* tetragonal Ir4ScGe2 (P42/mnm, tetragonal): DFT (r2SCAN) interband ε2 (0.5 eV) 30, interband ε2 (0.75 eV) 28, interband ε2 (1 eV) 22, interband ε2 (1.25 eV) 31, interband ε2 (1.5 eV) 30, interband ε2 (2 eV) 28
* orthorhombic CrIn2RbF6 (Pnnm, orthorhombic): r2SCAN+U other spins edge below the valence band top 0.15 eV, other spins edge above the conduction band bottom 0.54 eV
* monoclinic GaMn3Nb2 (C2, monoclinic): DFT (r2SCAN) bulk modulus 122 GPa
* rhombohedral AlZnF6 (R-3, rhombohedral): DFT (r2SCAN) resistivity times mean free path along worst axis 46.9 ×10⁻¹⁶ Ω m², spin polarisation of current -100 %
* rhombohedral CuIrSrBa (R3m, rhombohedral): r2SCAN+rVV10 shear modulus 10.7 GPa, Young's modulus 28.6 GPa, Poisson ratio 0.33, density 6.18 g/cm³, hydrostatic bulk modulus 24.2 GPa, universal anisotropy index 7.9
* tetragonal OsCaSi (P4/nmm, tetragonal): DFT (r2SCAN) states at the Fermi level 0.38 per eV per atom
* tetragonal CuHfSi2 (P4/nmm, tetragonal): DFT (r2SCAN) electrons per atom (filled shells, Hf 5d) 3.4, band centre from the Fermi level (filled shells, Hf 5d) -2.60 eV, electrons per atom (filled shells, Cu 3d) 9.7, band centre from the Fermi level (filled shells, Cu 3d) -3.70 eV, electrons per atom (filled shells, Si 3p) 2.9, band centre from the Fermi level (filled shells, Si 3p) -3.40 eV
* rhombohedral Sn2Co3Se2 (R-3m, rhombohedral): DFT (r2SCAN) states at the Fermi level 0.31 per eV per atom
* tetragonal InAu4Sr2Ge3 (P-4m2, tetragonal): DFT (r2SCAN) electrons per atom (filled shells, Ge 4s) 1.7, band centre from the Fermi level (filled shells, Ge 4s) -8.53 eV, electrons per atom (filled shells, Ge 4p) 3.2, band centre from the Fermi level (filled shells, Ge 4p) -3.15 eV
* trigonal V2YK2RbO8 (P-3m1, trigonal): DFT (r2SCAN) nearest neighbours (V–O) 1.65 Å, nearest neighbours (Y–O) 2.24 Å, nearest neighbours (K–O) 2.59 Å, nearest neighbours (Rb–O) 3.07 Å
* rhombohedral Cr3GaMn2O8 (R-3m, rhombohedral): hybrid DFT (HSE06) sizes of the largest moments within atomic spheres (Mn) 4.05 μB, sizes of the largest moments within atomic spheres (Cr) 2.46 μB
* cubic U2Ac2O7 (Fd-3m, cubic): r2SCAN+U distance to the next valence band of its spin 0.00 eV